Calculated properties

- Mg₉V₁₀O₂₄ in P1̄: r2SCAN+U shear modulus 75.0 GPa, Young's modulus 196 GPa, Poisson ratio 0.31, density 4.07 g/cm³, hydrostatic bulk modulus 170 GPa, universal anisotropy index 0.64
- SrMgGa₂Si in Imm2: r²SCAN shear modulus 32.7 GPa, Young's modulus 81.7 GPa, Poisson ratio 0.25, density 4.31 g/cm³, hydrostatic bulk modulus 54.4 GPa, universal anisotropy index 0.26
- CaCuSb in P63/mmc: r²SCAN shear modulus 39.3 GPa, Young's modulus 96.2 GPa, Poisson ratio 0.22, density 5.34 g/cm³, hydrostatic bulk modulus 53.5 GPa, universal anisotropy index 0.60
- Sr₃CaY₃Se₈ in R3̄m: r2SCAN+rVV10 shear modulus 34.6 GPa, Young's modulus 85.8 GPa, Poisson ratio 0.24, density 4.73 g/cm³, hydrostatic bulk modulus 54.8 GPa, universal anisotropy index 0.89
- Ni3AuSi6 in R-3m: r²SCAN shear modulus 64.9 GPa, Young's modulus 172 GPa, Poisson ratio 0.33, density 6.59 g/cm³, hydrostatic bulk modulus 165 GPa, universal anisotropy index 1.1
- HfRe2 in P63/mmc: r²SCAN shear modulus 81.4 GPa, Young's modulus 222 GPa, Poisson ratio 0.37, density 17.8 g/cm³, hydrostatic bulk modulus 276 GPa, universal anisotropy index 0.15
- K2MgGeSe4 in I-42m: r2SCAN+rVV10 shear modulus 16.7 GPa, Young's modulus 41.6 GPa, Poisson ratio 0.25, density 3.86 g/cm³, hydrostatic bulk modulus 26.9 GPa, universal anisotropy index 0.53
- MoNiRu in P2₁/m: r²SCAN shear modulus 109 GPa, Young's modulus 289 GPa, Poisson ratio 0.33, density 10.7 g/cm³, hydrostatic bulk modulus 279 GPa, universal anisotropy index 0.18
- Tutton salt Tl₂Ni(SeO₄)₂·6H₂O: r2SCAN+U shear modulus 9.1 GPa, Young's modulus 24.7 GPa, Poisson ratio 0.35, density 4.07 g/cm³, hydrostatic bulk modulus 27.3 GPa, universal anisotropy index 1.1
- FeGe₂ in C2/m: r²SCAN shear modulus 73.1 GPa, Young's modulus 178 GPa, Poisson ratio 0.22, density 7.57 g/cm³, hydrostatic bulk modulus 102 GPa, universal anisotropy index 0.92 [expt.: FeGe2 (tetragonal, I4/mcm): density 7.7 g/cm³]
- CaMgPd₂Ga₂ in P3̄m1: r²SCAN shear modulus 32.1 GPa, Young's modulus 84.1 GPa, Poisson ratio 0.31, density 6.05 g/cm³, hydrostatic bulk modulus 67.8 GPa, universal anisotropy index 1.2
- Ti₂CrGe₆ in C222: r²SCAN shear modulus 91.8 GPa, Young's modulus 215 GPa, Poisson ratio 0.17, density 6.94 g/cm³, hydrostatic bulk modulus 107 GPa, universal anisotropy index 0.07
- BaInBi₂ in C2/c: r2SCAN+rVV10 shear modulus 12.9 GPa, Young's modulus 34.0 GPa, Poisson ratio 0.32, density 7.90 g/cm³, hydrostatic bulk modulus 30.8 GPa, universal anisotropy index 1.6
- Y₅Bi₄Sb in Immm: r2SCAN+rVV10 shear modulus 37.9 GPa, Young's modulus 94.3 GPa, Poisson ratio 0.24, density 7.56 g/cm³, hydrostatic bulk modulus 61.5 GPa, universal anisotropy index 1.1
- CaSc₂S₄ in Cmcm: r²SCAN shear modulus 42.8 GPa, Young's modulus 108 GPa, Poisson ratio 0.27, density 2.95 g/cm³, hydrostatic bulk modulus 77.6 GPa, universal anisotropy index 0.26
- C₁₆H₁₄CdN₆S₄ in P1̄: r2SCAN+rVV10 shear modulus 5.5 GPa, Young's modulus 14.9 GPa, Poisson ratio 0.35, density 1.75 g/cm³, hydrostatic bulk modulus 15.1 GPa, universal anisotropy index 4.5
- BaSrSiO4 in P21/m: r²SCAN shear modulus 22.8 GPa, Young's modulus 60.5 GPa, Poisson ratio 0.33, density 4.72 g/cm³, hydrostatic bulk modulus 50.6 GPa, universal anisotropy index 3.0
- ScNi₄P₃ in P4/mmm: r²SCAN shear modulus 75.1 GPa, Young's modulus 198 GPa, Poisson ratio 0.32, density 6.21 g/cm³, hydrostatic bulk modulus 179 GPa, universal anisotropy index 0.34
- Mg5Cu in P4/mmm: r²SCAN shear modulus 24.1 GPa, Young's modulus 61.5 GPa, Poisson ratio 0.28, density 2.55 g/cm³, hydrostatic bulk modulus 45.5 GPa, universal anisotropy index 1.4
- NbMoPd₆ in Pmm2: r²SCAN shear modulus 77.1 GPa, Young's modulus 207 GPa, Poisson ratio 0.34, density 11.4 g/cm³, hydrostatic bulk modulus 221 GPa, universal anisotropy index 0.63
- BaSr₂Sc₂O₆ in I4/mmm: r²SCAN shear modulus 48.0 GPa, Young's modulus 125 GPa, Poisson ratio 0.31, density 4.77 g/cm³, hydrostatic bulk modulus 108 GPa, universal anisotropy index 1.0
- C₁₂H₂₂Si₂ in P2₁/c: r2SCAN+rVV10 shear modulus 5.2 GPa, Young's modulus 13.1 GPa, Poisson ratio 0.26, density 1.10 g/cm³, hydrostatic bulk modulus 9.0 GPa, universal anisotropy index 1.6
- La₂RhGe in Amm2: r²SCAN shear modulus 16.4 GPa, Young's modulus 45.6 GPa, Poisson ratio 0.39, density 7.40 g/cm³, hydrostatic bulk modulus 65.4 GPa, universal anisotropy index 1.7
- SrLaAgSe₃ in Pnma: r2SCAN+rVV10 shear modulus 23.8 GPa, Young's modulus 61.0 GPa, Poisson ratio 0.28, density 5.79 g/cm³, hydrostatic bulk modulus 45.9 GPa, universal anisotropy index 0.34